Simulation summary

Task: estimate the PBE result for monoclinic ZrO2 (+0.8% biaxial strain in the (100) plane).
Answer: E_strain 1.545 meV per atom and ⟨σ∥⟩ (tension positive) 2.837 GPa

Task: estimate the r²SCAN result for cubic InScLa2O6 [Fm-3m, cubic].
Answer: mean atomic volume 13.8 A^3/atom

Q: What does PET-OMat-S (machine-learned potential) give for orthorhombic RuPdGeSi [Pmn21, orthorhombic]?
A: The lowest optical-branch frequency at the BZ center (negative for an imaginary mode) is 93.27 cm⁻¹.

Task: estimate the PBE result for tetragonal TaFeBa2O6 [P4/mmm, tetragonal] (+2.4% uniaxial strain along [100]) (remark: not the ground state).
Answer: mean atomic volume 14.0 A^3/atom

Q: What does PBE give for monoclinic ordered Sn0.5Ge0.5S0.25Te0.75 [Cm, monoclinic] (+2% biaxial strain in the (010) plane, other dimensions held)?
A: The theoretical smallest valence-to-conduction band gap at the same k-point is 0.572 eV.

Q: What does PBE+U give for orthorhombic WSnO5 [Pmc21, orthorhombic]?
A: The conduction-band effective mass is 1.55 m₀.

Q: What does EAM (force field) give for monoclinic ordered W0.4Mo0.6 [C2/m, monoclinic] (+1% uniaxial strain along [001])?
A: The E_strain is 1.621 meV per atom and the σ_uniaxial (tensile > 0) is 3.244 GPa.

Q: What does LDA (VWN) give for CsCl-type MnHg (+1% uniaxial strain along [001])?
A: The total magnetic moment per atom is 0.00 μ_B/atom.

Task: estimate the PET-OMat-S (machine-learned potential) result for rhombohedral Au4C3 [R-3m, rhombohedral] (remark: doubtful: it relaxed to a cell whose proportions differ from the given one's by over 8%).
Answer: mean atomic volume 15.6 A^3/atom

Q: What does LDA give for tetragonal NiCoFe2 [P4/mmm, tetragonal]?
A: The N(EF) is 1.232 states/eV per atom, the average Fermi velocity is 2.533 10⁵ m/s and the max. atomic spin moment ms is 1.971 μB.

Task: estimate the PW91 result for tetragonal Zn6VTi [P4/mmm, tetragonal] (+1% uniaxial strain along [110]).
Answer: average DOS within approximately ±0.2 eV of the Fermi level 0.661 states/eV per atom

Q: What does PBE give for monoclinic ordered NiGe0.5Si0.5 [P21/m, monoclinic] (+1.2% uniaxial strain along [100])?
A: The average DOS within approximately ±0.2 eV of the Fermi level is 0.297 states/eV per atom.

Q: What does SevenNet-0 (machine-learned potential) give for rhombohedral HgPbSSe [R3m, rhombohedral] (at 4 GPa)?
A: The mean atomic volume is 24.0 A^3/atom.

Q: What does vdW-DF-cx give for monoclinic ordered Zr0.5Ti0.5Si2 [C2/m, monoclinic] (+0.8% biaxial strain in the (100) plane)?
A: The average DOS within approximately ±0.4 eV of the Fermi level is 0.273 states/eV per atom.

Q: What does PET-OMat-S (machine-learned potential) give for rhombohedral Cu4Pt [R-3m, rhombohedral]?
A: The lowest optical-branch frequency at the BZ center (negative for an imaginary mode) is 54.45 cm⁻¹.

Task: estimate the PBE result for tetragonal TiCaSrO4 [I4mm, tetragonal].
Answer: cell length a 3.888 angstrom, c-axis lattice parameter 12.32 angstrom, ρ 4.273 g/cm^3, mean NN distance 2.078 angstrom, shortest Sr–neighbor distance in the first coordination shell 2.388 angstrom and distance from Sr to its farthest first-shell neighbor 2.759 angstrom